Calculated properties

Task: estimate the r2SCAN+D4 result for Bi2LuO4Cl (P4/mmm, tetragonal).
Answer: heat of formation -2.27 eV/atom

Task: estimate the r2SCAN result for Si2S3 (P-31m).
Answer: average volume per atom 24.2 Å³ per atom